Calculated properties

gas-phase reaction Si(NCO)4 + NH3 → Si(NCO)3(NH2) + HNCO by transition-state theory on ωB97M-V//PBE0-D3(BJ) (remark: not checked against measurements; the barrier from the reactants' complex may be much higher) => log10(k_obs/s⁻¹) under pseudo-first-order conditions, 100 Pa co-reactant, 200 °C -9.2, log10(k_obs/s⁻¹) under pseudo-first-order conditions, 100 Pa co-reactant, 300 °C -7.3, log10(k_obs/s⁻¹) under pseudo-first-order conditions, 100 Pa co-reactant, 400 °C -5.9
CHCHCC surface species on a CoSi2(111) slab with silicon termination by rev-vdW-DF2 => shortest C–Si bond length between adsorbate and surface 1.79 angstrom, shortest C–Co bond length between adsorbate and surface 1.92 angstrom, maximum C-C bond length within the adsorbate 1.49 angstrom, C–H bond distance in the adsorbate 1.09 angstrom
Al/Co-terminated CoAl(110) with one Co atom 2.1 Å below the surface replaced by Ni by rev-vdW-DF2 => height h of Ni above the top atoms of the bare surface -2.13 angstrom, Ni off-centering distance 0.01 angstrom, shortest d(Ni–Al) 2.46 angstrom, shortest d(Ni–Co) 2.77 angstrom, Bader charge on Ni -1.38 e, maximum displacement of the host atoms 0.06 angstrom
amorphous oxide with a metal composition of In:Ga:Zn = 1:3:2, O atom (bonded to 2 Ga and 1 Zn at 1.88 to 2.04 Å), defect-free, melt-quenched sample 5 by LAK on r2SCAN geometries (remark: such values missed their lab check; a learned potential made the glass) => C_Q (e²qQ/h) of ¹⁷O 3.01 MHz
an O vacancy in amorphous In-Ga-Zn oxide (In:Ga:Zn = 3:2:1) by HISS (remark: a learned potential made the glass; not checked against measurements; some of its traps are shallow in r2SCAN, and may ionise in a larger cell) => SD of the (+2/0) CTL over sites 0.31 eV, site-to-site standard deviation of the +2/0 thermodynamic transition level, allowing any energy-lowering hop in each charge state 0.33 eV, standard deviation over sites of the +2/0 transition level, both charges at one site 0.28 eV
InGaZnO4 with an amorphous structure, mean spectrum of 8 random O atoms, quenched sample no. 4, free of defects, convolved with a 1 eV broadening function, energies calibrated on the observed peak of ZnO by r2SCAN with a full core hole (remark: not checked against measurements; a learned potential made the glass) => O K-edge peak absorption cross section (single peak) 0.95 Mb
adsorbed As atom on an isolated single layer of 2D arsenic in the buckled honeycomb phase by r2SCAN+rVV10 (remark: depends on the cell's size; not checked against measurements) => binding energy of the free neutral atom to the sheet (positive if bound) 1.46 eV
boron nitride (F-43m), B_N, lowest-energy structure taken separately for each charge by HSE06 (remark: the spin is unsure; not checked against measurements) => (0/−1) charge transition level above the VBM 2.55 eV, pressure coefficient of the (0/-1) transition level relative to the valence band maximum 2 meV/GPa, shift per unit pressure of the (0/-1) trap depth measured from the conduction band edge, E_C − E_T 2 meV/GPa
Zr substituting for Hf at the 180° domain wall on (010) in ferroelectric orthorhombic (Pca2_1) HfO2, tetragonal mode preserved across the wall, polar layers in registry, charge state 0, defect at (0, 0, 0) in the nonpolar parent cell, one defect per 53 Å² of wall, wall motion with O remaining inside its cation tetrahedron by PBEsol on r2SCAN+rVV10 geometries (remark: not checked against measurements) => easier-direction activation barrier for a domain-wall step across the defect 0.193 eV, E_a for the wall step through the defect, harder direction 0.220 eV, overall DW propagation barrier across the defect site (easier direction) 0.258 eV, maximum cumulative energy rise as the domain wall passes the defect, harder direction 0.260 eV, E_b of the pristine domain wall (same wall area) 0.234 eV
clean tungsten (110) versus OH-terminated amorphous SiO2 (4.1 OH/nm²), initial uptake of tetrakis(ethylmethylamido)hafnium after the inhibitor 3-hexyne (100 Pa; a layer with a one-molecule gap in each cell wherever it stays), at 10 Pa precursor by transition-state theory on r2SCAN+rVV10 (no better than guessing on published processes) (remark: this method missed its lab check on sticking probabilities; first steps on ideal surfaces, not a film's selectivity; one patch of a glass that a learned potential made; the slab has a lower form; this approach missed its lab check on selectivity; uptake on SiO2 may be too high; uptake on W(110) is rough) => log10 of the ratio of the uptake rate on W(110) to that on SiO2 at 150 °C -6.4, log10 of the ratio of the uptake rate on W(110) to that on SiO2 at 250 °C -7.3, log10 of the ratio of the uptake rate on W(110) to that on SiO2 at 350 °C -7.9
amorphous Si36N22C28H54 (SiCN:H, [H] = 39 at.%), reaction Si-CH3 + H2 → Si-H + CH4 of one molecule with one Si-CH3 bond, single typical site, bond length 1.88 Å, first shell of target Si: 4 C, of leaving C: 3 H and 1 Si, angles to the bond at C: 107°, 113°, 115° by PBE0-D3(BJ) on r2SCAN+rVV10 geometries (remark: the glass is a bond-switching model) => calculated gamma-point energy gap of the simulation cell before exposure to the molecule 5.41 eV, calculated E_g (supercell, Γ, pre-reaction complex) 5.41 eV, calculated E_g(Γ) at the transition state 5.43 eV, calculated zone-centre energy gap of the cell at the product geometry 5.38 eV
Ni in bcc W at the Σ = 3 symmetric tilt boundary, GB plane (111), rotation axis [1-10], 1 solute atom per 0.70 nm² by PBEsol (remark: only its sign in r2SCAN was checked against measurements) => solute-induced change in the work of separation per solute atom in the Rice-Wang model, lowest-energy site on either fracture surface (negative = embrittling) 0.15 eV
rutile titania, Pb_Ti by G0W0 from r2SCAN + r2SCAN relaxation energies (remark: spin-orbit coupling matters here, and is left out; the host's gap is unsure; the carriers probably lie mostly on the host's atoms; not converged with the cell's size; not checked against measurements) => (0/−2) charge transition level above the VBM 2.49 eV
CH2OH* dissociation to CHOH* + H* at the (110) surface of molybdenum by rev-vdW-DF2 (remark: not checked against measurements) => ΔE_rxn (species adsorbed separately) -0.22 eV
initially bare AlN(10-10) surface at HCl coverage of 3.2 nm⁻², reaction HCl(g) → HCl(surface, split or whole), 0.93 nm² supercell by HSE06//r2SCAN+rVV10 (remark: not checked against measurements) => mean ΔE_rxn from zero up to this coverage -3.31 eV, average ΔE of reaction over the coverage range from 2.2 per nm² to the present coverage -2.98 eV
Si nitride Si-N bond cleavage by F⁻ (Si(NH2)2F-NHSiH3 cluster, water as solvent), 4 added explicit waters, c(etchant) = 1 mol/L, along the associative path by PBE0-D3(BJ)/SMD//B3LYP-D4 (remark: this method missed its lab check; the change with temperature is unreliable; probably overstates the barrier, as another protonated group would leave first; ωB97M-V's Si-N barriers are far below those from measured etch rates) => log10 of the per-bond transition state theory rate in s⁻¹ at 80 °C in 1 M etchant 0.5
polar orthorhombic (Pca21) ZrO2 with Y on 6.25% of the cation sites and compensating vacancies on 1.56% of the O sites, (001) thin film, -1% epitaxial strain, one Zr30Y2O63 SQS supercell, lowest unconstrained path found for ferroelectric switching of 32 f.u. by LDA (remark: not checked against measurements) => polarization switching barrier 20.2 meV per formula unit
gaseous NCl3⁺, doublet, cation of: nitrogen trichloride by ωB97X-D3(BJ) => N–Cl distance (center to ligand) 1.643 angstrom, Cl–N–Cl angle 120 °
La-substituted m-phase Hf0.5Zr0.5O2 (P21/c) with a La cation fraction of 6.25% and a compensating O-vacancy fraction of 1.56%, zero pressure, one Hf15Zr15La2O63 SQS by r2SCAN (remark: not checked against measurements) => smallest of the three pseudocubic lattice parameters 5.155 angstrom, intermediate pseudocubic lattice parameter 5.248 angstrom, longest pseudocubic axis 5.324 angstrom
amorphous In2O3, O atom (neighbours In at 2.10 Å (which has 5 O), In at 2.25 Å (6 O), In at 2.25 Å (6 O), In at 2.30 Å (6 O)), defect-free, quenched sample 1, 1 eV broadening, energy scale calibrated to ZnO's measured peak by r2SCAN with a full core hole (remark: such values missed their lab check; a learned potential made the glass) => E_onset (O K-edge, σ = 0.25 Mb) 531.60 eV, O K-edge XAS centroid (528–548 eV) 537.80 eV, energy of the 1st of 2 peaks in the oxygen K-edge X-ray absorption spectrum 533.5 eV, O K-edge XAS peak position (peak 2 of 2) 536.9 eV
single Sn atom on defective monolayer h-BN (divacancy, free-standing), as adsorbed by r2SCAN+rVV10 => Bader charge of Sn 1.09 e, Sn magnetic moment (Hirshfeld) 0.00 Bohr magnetons, total spin magnetic moment 0 Bohr magnetons, closest Sn–N distance 2.08 angstrom
ZnO:Ga (P6₃mc) with [Ga] = 5.9×10²⁰ cm⁻³ (1.39% of Zn sites), periodically doped with neutral impurities, r2SCAN cell parameters from before doping, excluding SOC by LAK on r2SCAN geometries (remark: not checked against measurements) => Fermi level position with respect to the conduction band edge (E_F − E_c) 0.833 eV
gas-phase reaction SiCl3OCH(CH2N(CH3)2)(CH3) → CH3N(CH3)CH2C(CH3)O + SiHCl3 by CCSD(T)//PBE0-D3(BJ) (remark: the same calculation in ωB97M-V missed its lab check on main-group barriers) => enthalpy barrier at 298 K for one step 256.5 kJ/mol
lone calcium adatom on suspended monolayer 1H-WS2 with one W and three of its coordinating S atoms missing, cut from the upper surface by rev-vdW-DF2 on r2SCAN+rVV10 geometries (remark: the same calculation in r2SCAN+rVV10 missed its lab check) => binding energy at the most stable site, relative to the free atom (positive = bound) 3.84 eV, E_TS − E_free atom for penetration through the sheet -2.65 eV, ΔE at the most stable site, relative to an adatom on the defect-free sheet -2.97 eV, ΔE_TS for passing through the sheet (ref. adatom on pristine sheet) -1.79 eV
fluorinated α-Al2O3(0001), with 15.3 F per nm², reaction Al* + 3 F* + 2 Hdmae(g) → Al vacancy + AlF(dmae)2(g) + 2 HF(g) (dmae = 2-dimethylaminoethoxide) at a top Al atom (originally bonded to 3 O and 3 F), 1.37 nm² cell by RPBE//r2SCAN+rVV10 (remark: r2SCAN+rVV10 missed its lab check on which materials etch) => total reaction energy per atom removed 2.29 eV
gas-phase reaction Zr(NEt2)(OMe)3 → ZrH(OMe)3 + EtN=CHMe by PBE0-D3(BJ) (remark: not checked against measurements; the saddle lies below the separated products) => one-step enthalpic barrier at 298 K 158.3 kJ/mol, activation entropy ΔS‡ at T = 298 K and p = 1 bar for a single step -21 J/(mol K)
model 4 of the SiO2/Si(001) interface, Si atom (bonded to 3 Si at 2.39 to 2.44 Å; 0.0 Å from the defect's centre; 0.5 Å into the Si from the interface) at a Si dangling bond (backed by three Si, a model of the Pb1 centre) (charge -1; 0.5 Å into the Si from the interface) in a stack by PBEsol ΔSCF on HSE06 geometries (remark: atoms' shifts narrowly missed their lab check; one small model of the interface; the frozen core made Si's shifts 12% too large in test molecules) => defect-induced shift in the Si 2p binding energy of the same atom -1.34 eV, initial-state Si 2p binding energy shift relative to the same atom in the defect-free structure -1.07 eV, final-state component of the Si 2p CLS vs. the same atom in the defect-free cell -0.27 eV
wz-AlN with a cation-site Lu concentration of 33.3%, (0001) film, 0% biaxial strain, one Al32Lu16N48 SQS, single-domain by r2SCAN+rVV10 (remark: not checked against measurements) => piezoelectric tensor component e33 2.16 C/m², piezoelectric tensor component e31 -0.74 C/m², piezoelectric tensor component e15 -0.31 C/m², effective piezoelectric stress coefficient e31,f of a clamped film -1.95 C/m²
dissociation of CaBr2⁻ into CaBr and Br⁻ in the gas phase by ωB97M-V//ωB97X-D3(BJ) (remark: not checked against measurements) => dissociation energy at 0 K 2.16 eV
the reaction CH3C(CH3)NH2* → CH3C(CH2)NH2* + H* on Rh(111) by harmonic transition-state theory on RPBE//rev-vdW-DF2 => 200 °C forward rate constant, log10(k/s⁻¹) 6.6, 300 °C forward rate constant, log10(k/s⁻¹) 7.7, 400 °C forward rate constant, log10(k/s⁻¹) 8.5, log10 of the reverse rate constant in s⁻¹ at 300 °C, per site at unit coverages 6.3
wurtzite GaN (P63mc), Mn on Ga's site, neutral, 4 unpaired electrons, 1e20 defects/cm³, averaged over directions by r2SCAN + T-matrix and Boltzmann transport (remark: this method missed its lab check; leaves out scattering by the defect's spin or reorientation) => lattice thermal conductivity at 300 K with defect scattering from the mass difference only 220 W/m-K, lattice thermal conductivity κ_L at 300 K including only the force-constant perturbation of the defect 123 W/m-K
amorphous HfSiO4, one H2 molecule, at one cell's bottleneck, in a ring of 3 Hf, 2 Si and 5 O atoms, centred 2.06 Å from the nearest atom of the undisturbed glass, closest contact H to O 2.22 Å, at the transition state by r2SCAN+rVV10 (remark: a learned potential made the glass; the top is approximate, as no saddle converged) => highest harmonic frequency from the guest-only partial Hessian 4380 cm^-1, 2nd highest harmonic frequency of the guest (host atoms fixed) 760 cm^-1, 3rd highest harmonic frequency from the guest-only partial Hessian 620 cm^-1, 4th highest harmonic frequency from the guest-only partial Hessian 520 cm^-1, 5th highest harmonic frequency from the guest-only partial Hessian 400 cm^-1